When Cu7Al6 (space group R-3m) is calculated with SOGGA, the density of states N(E) averaged over approximately E_F ± 0.4 eV is 0.289 states/eV per atom.
We ran r2SCAN+rVV10 on MgPt2In (space group P4/mmm) and found that its density of states N(E) averaged over approximately E_F ± 0.4 eV is 0.272 states/eV per atom.
We ran hybrid DFT (HSE06) on Bi_Ta (6-fold site) in TaN (space group P-62m) (1 of 18 replaced) and found that its density of states N(E) averaged over approximately E_F ± 0.4 eV is 0.111 states/eV per atom.
When WRhPtNi (space group I-4m2) is calculated with DFT (PBEsol), the density of states N(E) averaged over approximately E_F ± 0.4 eV is 0.745 states/eV per atom.